Simulation summary

1. NbZrHfVO8 (I-4, No. 82): MACE-MPA-0 (machine-learned potential) (remark: doubtful: the cell and its end members may not have kept one structure) excess enthalpy over a mechanical mixture of I-4 VHf2NbO8 and I-4 VZr2NbO8 1.793 meV atom⁻¹